Calculated properties

At the r2SCAN (VASP, spin orbit: False) level, O2 on a monolayer of Re on Ir(111) at -3.5% strain, with oxygen at 1/2 ML shows a ΔE‡(O₂ dissociation) of 0.25 eV, a dissociative adsorption energy of O₂ of -5.64 eV and a work function Φ before O₂ reaches the surface of 5.88 eV.

At the PET-MAD (a learned potential) level, an O adlayer on a monolayer Pt film atop Os on Ir(111) under an imposed strain of +5.5% shows an adsorption energy E_ads of O at 1/4 monolayer of -1.93 eV, an adsorption energy E_ads of the O added between 1/4 and 1/2 ML of -1.42 eV, a ΔE_ads(O, 1/2 → 1 ML) of -0.415 eV and a perpendicular O–substrate stretch at θ = 1/4 ML of 368 cm-1.

According to r2SCAN (VASP, relaxed), In for Si in plane 2 (site 4, with 4 Si as neighbours) at a contact of amorphous Ti0.33Si0.67 on Si, sample 3 has an impurity segregation energy from the bulk of -1.04 eV, an electron injection barrier shift of 0.313 eV and a volume expansion caused by the dopant of 3.94 Å3.

At the the mean of r2SCAN and BEEF-vdW level, oxygen on the (0001) face of zirconium after a 3-langmuir dose of O₂ at 600 K shows an adsorption energy of the last O atoms added of -6.04 eV and an E_ads,avg(O) of -6.02 eV.

According to a tunnelling model on HSE06 with spin–orbit coupling, sample 2 of the Si/amorphous Ti₀.₆₂Si₀.₃₈ junction with Si replaced by Sb at site 11 of the film (neighbour shell of 6 Ti and 2 Si) has a decimal logarithm of the specific contact resistivity in ohm cm² of -9.02.

At the HSE06 level, the elementary diffusion step of carbon along an O-Si⁴⁺-O linkage in amorphous SiO₂ (structure C, around site 72, Si-O-Si bridging angles 135° and 128°) shows a total-energy change for the migration step of 0.456 eV and an E_mig of 3.05 eV.

At the LDA (SIESTA, on a learned potential's structure, single-ζ) level, the O-doped Cu Σ9(221) grain boundary (interstitial site 1) shows a RA of 0.8304 fΩ m².

According to PET-MAD (a learned potential), chemisorbed oxygen on Ru(0001) with +8% lattice strain has an adsorption energy E_ads of O at 1/4 monolayer of -4.18 eV, an adsorption energy E_ads of the O added between 1/4 and 1/2 ML of -3.60 eV, a ΔE_ads(O, 1/2 → 1 ML) of -3.05 eV and a perpendicular O–substrate stretch at θ = 1/4 ML of 432 cm-1.

According to LDA (SIESTA, unrelaxed, minimal basis), a (10-12) grain boundary in Ru with C in hole 2 has a RA of 0.4873 fΩ m².

According to LDA (CP2K, on a learned potential's structure), the S/C co-doped Ru (10-15) grain boundary (S: interstitial site 2 + loose substitutional site, C: tight substitutional site) has a RA of 1.004 fΩ m².

According to PET-MAD (a learned potential), Sb hopping along Si³⁺-O-Si⁴⁺ at a thick rough Si(001)/SiO2 interface, model E (across 7: Si-O-Si 129°) has a formation energy referenced to the atom in crystalline Si of 3.08 eV and an E_mig of 0.738 eV.

At the HSE06 with spin–orbit coupling level, In for Si in plane 2 (site 4, with 4 Si as neighbours) at a contact of amorphous Mo0.33Si0.67 on Si, sample 2 shows an impurity segregation energy from the bulk of -1.39 eV and an electron injection barrier shift of 0.0524 eV.

According to PET-MAD (a learned potential), O₂/Rh(111) (strain ε = +2%, θO = 1/2 ML) has a ΔE‡(O₂ dissociation) of 0.00 eV and a dissociative adsorption energy of O₂ of -3.63 eV.

According to r2SCAN (our DFT code, relaxing), the S-doped Mo Σ3(111) GB (substitution at the compact site) has an average segregation energy per defect of -2.66 eV, a grain boundary excess volume of 0.941 Å and a RA of 1.275 fΩ m².

According to LDA (SIESTA, unrelaxed, minimal basis), the Σ = 11 (332) boundary in molybdenum has a RA of 0.5369 fΩ m².

According to r²SCAN, the sulfur impurity replacing germanium at site 8, surrounded by 4 Ti and 2 Ge, inside the amorphous Ti₀.₅₀(Si,Ge)0.50 film contacting Si₀.₅Ge₀.₅ (wide sample 3) has a volume expansion caused by the dopant of 1.94 Å3, a post-dopant-removal residual energy of -3e-05 eV and a magnitude of the residual volume change after removing the dopant of 0.19 Å3.

At the a tunnelling model on HSE06 (our DFT code, unrelaxed) level, an amorphous Ti₀.₅₀(Si,Ge)0.50 contact to Si₀.₅Ge₀.₅ with Al substituted for Si at film site 11 (coordinated to 7 Ti and 3 Si, wide sample 3) shows a decimal logarithm of the specific contact resistivity in ohm cm² of -8.88.

According to r2SCAN (our DFT code, relaxing), a Σ3(111) grain boundary in W with its roomy atom taken out and its tight atom taken out has an average segregation energy per defect of -3.50 eV, a γGB of 2.73 J m-2, a grain boundary excess volume of 0.316 Å and a RA of 1.337 fΩ m².

At the r2SCAN (our DFT code, relaxing) level, a Σ27(115) grain boundary in Cu, second form, with C in hole 1 and S for its roomy atom and its tight atom taken out shows an average segregation energy per defect of -0.507 eV, a γGB of 0.465 J m-2, a grain boundary excess volume of 1.62 Å and a RA of 0.9291 fΩ m².

At the PET-MAD (a learned potential) level, the B hop at the Si(110)-SiO₂ interface (model A, entry 29, path Si1+ → Si1+ → O, Si-Si = 2.38 Å, Si-O-Si = 143 deg) shows a total-energy change for the migration step of -0.591 eV and an E_mig of 0.458 eV.

According to PET-MAD (a learned potential), B hopping along Si³⁺-N(for O)-Si⁴⁺ at a Si(001)/SiO2 interface, model A (across 28: Si-O-Si 167°) at +5.0% strain has a total-energy change for the migration step of -0.262 eV and an E_mig of 0.742 eV.

According to r2SCAN (VASP, relaxed, k points: 6), a substitutional gallium impurity at the a-Ti₀.₅₀(Si,Ge)0.50-on-Si₀.₅Ge₀.₅ contact (sample 11, atomic plane 1, Si site 1, first shell of 2 Ge and 2 Si) has an impurity segregation energy from the bulk of -0.441 eV, an electron injection barrier shift of 0.493 eV and a volume expansion caused by the dopant of 2.53 Å3.

At the PET-MAD (a learned potential) level, a Σ5(310) grain boundary in Mo with C in hole 1 and C in hole 2 and C for its roomy atom shows an average segregation energy per defect of -1.45 eV and a grain boundary excess volume of 1.06 Å.

At the r²SCAN level, a (10-13) grain boundary in Ru with S at interstitial sites 1 and 3 shows an average segregation energy per defect of -1.67 eV, a γGB of -1.61 J m-2, a grain boundary excess volume of 1.25 Å and a RA of 0.7081 fΩ m².

According to PET-MAD (a learned potential), O on 2 ML V/Fe(110) under +4.3% strain has an adsorption energy E_ads of O at 1/4 monolayer of -6.40 eV, an adsorption energy E_ads of the O added between 1/4 and 1/2 ML of -5.24 eV, a ΔE_ads(O, 1/2 → 1 ML) of -3.96 eV and a perpendicular O–substrate stretch at θ = 1/4 ML of 559 cm-1.

According to PET-MAD (a learned potential), As hopping along Si⁰-Si²⁺-O at a Si(001)/SiO2 interface, model A (entry 32: Si-Si 2.36 Å, Si-O-Si 142°) at -1.2% strain has a formation energy referenced to the atom in crystalline Si of 3.30 eV and a total-energy change for the migration step of 0.113 eV.

According to HSE06 with spin–orbit coupling, B substituting for Ge in plane 1 at the interface of amorphous Ti₀.₃₃(Si,Ge)0.67 on Si₀.₅Ge₀.₅ (site 3, with 1 Ti, 2 Ge and 1 Si neighbors, sample 2) has an impurity segregation energy from the bulk of 0.327 eV and an electron injection barrier shift of -0.196 eV.

According to CCSD(T) at the basis limit, H₃Si–F bond insertion by SiHCl has a well depth of the reactant complex of 17.74 kJ mol⁻¹, a ΔE‡_ins of 28.15 kJ mol⁻¹ and an energy of reaction of -191.21 kJ mol⁻¹.

At the a tunnelling model on HSE06 with spin–orbit coupling level, the Si/amorphous Hf₀.₅₀Si₀.₅₀ interface (sample 3) with In in place of Si at site 1 of layer 2 (neighboring atoms: 1 Hf and 4 Si) shows a decimal logarithm of the specific contact resistivity in ohm cm² of -8.52.

At the PET-MAD (a learned potential, unrelaxed) level, As for Ge in the film (site 1, with 3 Ti, 1 Ge and 1 Si as neighbours) at a contact of amorphous Ti0.50(Si,Ge)0.50 on Si0.5Ge0.5, sample 16 shows an impurity segregation energy from the bulk of -0.883 eV.

At the PET-MAD (a learned potential, free layers: 2, layers: 4) level, O₂ on the bare Au(111) surface strained by +4% shows a ΔE‡(O₂ dissociation) of 0.00 eV and a dissociative adsorption energy of O₂ of -2.11 eV.

According to HSE06 (VASP, unrelaxed), the P-for-Si substitution at plane 5, site 3 (4-fold coordinated by Si) in wide sample 3 of the a-Ti₀.₅₀Si₀.₅₀-on-Si contact has an impurity segregation energy from the bulk of -0.353 eV and an electron injection barrier shift of -0.383 eV.